Calculated properties

| Crystal | Symmetry | Case | Theory | Remark | Result |
|---|---|---|---|---|---|
| Ag<sub>2</sub>Zn<sub>3</sub>Ga<sub>3</sub> | R32 | - | DFT-PBEsol | - | lattice constant a 7.111 Å; lattice constant c 8.658 Å; density 8.160 g/cm³; mean distance to the nearest neighbour 2.579 Å |
| Mg2YSbO6 | R3 | - | DFT-HSE06 | - | lattice constant a 5.304 Å; lattice constant c 14.33 Å; density 5.069 g/cm³; mean distance to the nearest neighbour 2.023 Å; shortest distance from Mg to its first shell of neighbours 2.018 Å; longest distance from Mg to its first shell of neighbours 2.228 Å |
| Fe<sub>3</sub>Pd<sub>3</sub>Pt<sub>2</sub>Ni<sub>2</sub> | Pm | strained +5.4% in shear between [100] and [010] | DFT-PBEsol | - | density of states within about 0.2 eV of the Fermi level 0.957 states/eV per atom; spin polarisation near the Fermi level -55.23 %; largest spin moment on one atom 2.955 μB; energy relative to the unstrained cell 9.237 meV/atom; shear stress 4.223 GPa |
| SiH<sub>4</sub> | I-43m | -1.6% (111) biaxial strain | revPBE0 | - | computed smallest direct gap 9.191 eV |
| ScGaN<sub>2</sub> | P3m1 | P = 6 GPa | GLLB-SC | - | hole mass (harmonic mean over directions) 2.228 m_e |
| MgO<sub>4</sub> | P2/m | - | DFT-PBEsol | without LO-TO splitting | highest zone-center phonon frequency 1514 cm⁻¹ |
| Ag<sub>7</sub>Cu | R-3m | -2% (0001) biaxial strain | DFT-r2SCAN | - | volume 16.3 Å³ per atom |
| Ta<sub>2</sub>Mn<sub>4</sub>FeIr | Pm | - | DFT-PBEsol | not the ground state | volume 12.9 Å³ per atom |